1. CuAg4Au5 (P4/mmm): r2SCAN DOS at EF 0.26 per eV per atom
2. Ca2Pd3Si5 (Ibam): r2SCAN DOS at EF 0.30 per eV per atom